Simulation summary

With revTPSS, we obtain for a freestanding sheet of Sn$_3$ZrSe$_8$ [P$\bar{3}$m1] (1 ML) a conduction band minimum below the vacuum level of 5.8 eV.
With HSE06@PBE, we obtain for a sheet of W2S3Se [Pm] (1 layer) (remark: doubtful) a conduction band minimum below the vacuum level of 3.6 eV.